DFT results

With DFT (PBE), we obtain for a neutral O-site vacancy (3-fold site) in ZnAu2SiO4 (#164) (32-atom supercell, referenced to the pure elements) a formation energy of 6.1 eV.
With DFT (r2SCAN), we obtain for the MnNbP(0 1 0) surface (#62) (film 3.6 angstroms in thickness) a density of states within about 0.2 eV of the Fermi level of 0.650 states/eV per atom, a spin polarisation near the Fermi level of -18.91 % and a largest spin moment on one atom of 2.488 μB.
Calculations on the (110) surface of chalcopyrite CdGeAs2 (I-42d) (12.6 Å film) with PW91 yield an electron affinity of 4.3 eV.
Calculations on YB6 (#221) with rSCAN yield a density of states within about 0.4 eV of the Fermi level of 0.116 states/eV per atom.